Simulation summary

| Crystal | Space group | Case | Functional | Result |
|---|---|---|---|---|
| V3LaO9 | P21/m, No. 11 | - | DFT-r2SCAN | ρ_calc 4.19 g/cm^3; energy above the lowest-energy combination of other phases 9 meV atom⁻¹; cohesive energy (E_coh) 6.17 eV per atom |
| (011)-oriented post-perovskite IrCaO3 surface | - | - | DFT-r2SCAN | surface energy σ 1.30 J m-2 |
| Sc4Ba3O9 | R-3m, No. 166 | - | DFT-HSE06 | theoretical direct band gap 5.27 eV |
| Mg3SeS2 | Cc | - | DFT-r2SCAN | enthalpy of formation -1.58 eV per atom |
| WMg3N4 | Pmn21, No. 31 | - | AFQMC on cohesion (against r2SCAN) | cohesive energy correction ΔE_coh from AFQMC 0.03 eV per atom |
| RuMo2V3 | Cmmm, No. 65 | - | DFT-r2SCAN | enthalpy of formation -0.26 eV per atom |
| Ti3HfN4 | Cmmm, No. 65 | - | DFT-r2SCAN | bulk modulus K 285 GPa |
| Mo4O11 | Pmc21, No. 26 | - | r2SCAN+U | ρ_calc 3.99 g/cm^3; energy above the lowest-energy combination of other phases 9 meV atom⁻¹; total density of states (TDOS) at E_F 0.02 per eV per atom |
| Co15La2Li2 | R-3m, No. 166 | - | DFT-r2SCAN | ρ_calc 7.66 g/cm^3; energy above the lowest-energy combination of other phases 43 meV atom⁻¹; cohesive energy (E_coh) 4.28 eV per atom; total density of states (TDOS) at E_F 0.77 per eV per atom |
| NbMo5 | Cmmm | (112) surface | DFT-r2SCAN | E_vac − E_F 3.76 eV |
| SnPdS | P213, No. 198 | - | DFT-HSE06 | enthalpy of formation -0.56 eV per atom |
| Cd2CaP2 | P-3m1, No. 164 | - | DFT-r2SCAN | enthalpy of formation -0.72 eV per atom |